Simulation summary

At the r2SCAN+rVV10 level, NbSeS (No. 164) shows an elastic stiffness C11 of 168 GPa, an elastic stiffness C12 of 59.1 GPa, an elastic stiffness C13 of 10.8 GPa, an elastic stiffness C33 of 44.7 GPa, an elastic stiffness C44 of 12.0 GPa and an elastic stiffness C14 of -0.5 GPa.